Simulation summary

Formula; Space group; Functional; Colour CIELAB (L*); Colour CIELAB (a*); Colour CIELAB (b*); Colour CIELAB (C*)
IrRhLaP₂; P4/nmm; r²SCAN; 71; 2; 4; 5
Zn₂CuPdSr; Imm2; r²SCAN; 85; 2; 7; 7
CuPtMgSc; F4̄3m; r²SCAN; 73; 14; 7; 15
Ga₂Ag₃Ca; Cmmm; r²SCAN; 82; 4; 0.00; 4
Mg₂SrSi₂; P2₁/m; r²SCAN; 75; -2; -5; 5
RhNb₆Ta; Amm2; r²SCAN; 84; -1; 5; 5
Sc2Ru2C3; C2/m; r²SCAN; 75; -1; 3; 3
La4Pd3Te8; P-4m2; r2SCAN+rVV10; 74; -6; 3; 7
CaCuBi; P63/mmc; r2SCAN+rVV10; 81; -4; 3; 5
Al₂Ni₄TaSc; P4/mmm; r²SCAN; 72; -4; -1; 4
Sr2RhIrGe2; Ibam; r2SCAN+rVV10; 72; 2; 17; 17
GaIrCaBa; R3m; r2SCAN+rVV10; 73; 1; -8; 8
Ir₃Zr₂Sc; P4/mmm; r²SCAN; 72; 13; 5; 13
Ga₆Sc₂Y; P6/mmm; r²SCAN; 79; -3; -3; 4
Y4SnGe2; I-42d; r²SCAN; 73; -1; 8; 8
Sn₄Ir₄Y₃; Immm; r²SCAN; 72; 0.00; 7; 7
Ga₂IrY; Cmcm; r²SCAN; 78; -1; 8; 8
FeAl2B2; P4/mbm; r²SCAN; 71; 4; -4; 5
Au₅Pt; Cmmm; r²SCAN; 82; 1; 5; 5
Au2Zn3; Cmcm; r²SCAN; 86; 5; 3; 6
Ga₂Rh₂Mg; P4/mbm; r²SCAN; 76; 0.00; 4; 4
Zn₆La₂Ge₃; P6̄2m; r²SCAN; 82; -3; 2; 3
Zn₈Mg₃Ca₃; Immm; r²SCAN; 88; 2; 5; 5
Al₃ZnAc; I4mm; r²SCAN; 82; 0.00; -2; 2